## Cl2Cs2F4Se(1 0 1) [I4/m, tetragonal], 17.4 Å thick layer
HISS+SOC results
EA: 2.72 eV